DFT results

At the RPBE//rev-vdW-DF2 level, the surface reaction CH2CC(ads) + O(ads) → CHCC(ads) + OH(ads) on Rh(211) (remark: not checked against measurements) shows a reaction energy relative to isolated adsorbed species, without coadsorbate interactions of 0.24 eV.
At the optB88-vdW//rev-vdW-DF2 level, the reaction Ti(NH3)CpCl3* → Ti(NH3)CpCl2* + Cl* on N/Ti-terminated TiN(100) (remark: this method puts whole depositions too far uphill) shows a reaction energy relative to isolated adsorbed species, without coadsorbate interactions of 0.05 eV.
According to optB88-vdW//rev-vdW-DF2, the reaction Ru(C6H6)(tmm)* → Ru(CH2C(CH)CH2)(C6H6)* + H* on Ru(0001) precovered with 12.6 O per nm² (1.59 nm² cell, tmm: trimethylenemethane) (remark: this method puts whole depositions too far uphill; includes a transfer of charge that depends on the cell, and is probably overstated) has a reaction energy relative to isolated adsorbed species, without coadsorbate interactions of 0.42 eV.
According to rev-vdW-DF2, the elementary step SiClCH3* + * → SiCH3* + Cl* on Mo(110) (remark: not checked against measurements) has a reaction energy relative to isolated adsorbed species, without coadsorbate interactions of -1.65 eV.
According to r2SCAN+rVV10//rev-vdW-DF2, cyclo[C(CH2CH3)(SiCl3)CHCHCHCH]* decomposition to (EtCp)* and SiCl3* over Ni-terminated δ-Ni2Si(100) (indexed with b < a < c) (remark: not checked against measurements) has a reaction energy relative to isolated adsorbed species, without coadsorbate interactions of -1.31 eV.
According to r2SCAN on r2SCAN+rVV10 geometries, the reaction Zr-O + H2O → Zr-OH + H-O of one molecule with one Zr-O bond in vitreous ZrO2 (one bond chosen for product stability, 1.96 Å long, coordination 6 O at the attacked Zr and 2 Zr at the leaving O, angle at that O 146°) (remark: the same calculation in r2SCAN+rVV10 missed its lab check on reaction energies; a learned potential made the glass; other bonds change too; the search is unsure in glasses with a metal; the attacked bond doesn't fully break) has a reaction energy relative to the gas-phase molecule and the pristine glass (negative = exothermic) of -0.96 eV.
At the r2SCAN+rVV10 level, the reaction Si-O + H2 → Si-H + H-O of one molecule with one Si-O bond in fluorinated silicate glass (SiOF) containing 7 at.% F (Si36F8O68 cell) (site selected as typical, Si–O distance 1.62 Å, first shell of 4 O for the attacked Si and 2 Si for the leaving O, Si–O–Si = 142°) (remark: this method missed its lab check on reaction energies; the glass is a bond-switching model) shows a reaction energy relative to the gas-phase molecule and the pristine glass (negative = exothermic) of 1.16 eV.
According to rev-vdW-DF2//r2SCAN+rVV10, the ligand transfer F* + Sn(acac)2 → acac* + SnF(acac), which hands acac to a top In atom (originally bonded to 6 F) on InF3(01-12) (1.17 nm² cell) (remark: not checked against measurements) has a reaction energy ΔE = E(separated products) − E(separated reactants) of -0.58 eV.